DFT results

KLi2WO3F3 (R3) by r2SCAN+rVV10 → mass per unit volume 4.81 g/cm3, formation energy ΔE_cp relative to the most competing phases 60 meV atom⁻¹, cohesion energy 5.15 eV atom⁻¹
CsPbInSe3 (Cmcm) by PBE → mass per unit volume 5.22 g/cm3, formation energy ΔE_cp relative to the most competing phases 41 meV atom⁻¹, cohesion energy 3.09 eV atom⁻¹
Bi2ThO4F2 (I4/mmm) by r2SCAN → mass per unit volume 9.38 g/cm3, cohesion energy 5.27 eV atom⁻¹
Lu2MgTiO6 (P2_1/c) by r2SCAN → mass per unit volume 7.87 g/cm3, formation energy ΔE_cp relative to the most competing phases -4 meV atom⁻¹, cohesion energy 6.77 eV atom⁻¹
Y-124 (Cmmm) by r2SCAN → mass per unit volume 6.15 g/cm3, formation energy ΔE_cp relative to the most competing phases -10 meV atom⁻¹, cohesion energy 5.00 eV atom⁻¹, N(E_F) 0.15 per eV per atom [measured: density 6.1 g/cm³]
rhombohedral Sb2Te3 (R-3m) by r2SCAN+D4 → mass per unit volume 6.28 g/cm3, formation energy ΔE_cp relative to the most competing phases -36 meV atom⁻¹ [measured: density 6.44 g/cm³ (tetradymite)]
CoBrCl (I2_12_12_1) by r2SCAN+U → mass per unit volume 3.36 g/cm3, formation energy ΔE_cp relative to the most competing phases 36 meV atom⁻¹
SrCaBiS4 (P-1) by r2SCAN+rVV10 → mass per unit volume 4.41 g/cm3, cohesion energy 4.24 eV atom⁻¹
FeCrCl4 (P21212) by r2SCAN+U+rVV10 → mass per unit volume 3.23 g/cm3, formation energy ΔE_cp relative to the most competing phases 22 meV atom⁻¹
RbCa2H5 (I4/mcm) by r2SCAN → mass per unit volume 2.09 g/cm3, cohesion energy 2.60 eV atom⁻¹
pyroxene CaCoGe2O6 by r2SCAN+U → mass per unit volume 4.72 g/cm3, formation energy ΔE_cp relative to the most competing phases -1 meV atom⁻¹
POCl3 (P2_1/c) by r2SCAN+D4 → mass per unit volume 2.04 g/cm3, formation energy ΔE_cp relative to the most competing phases 7 meV atom⁻¹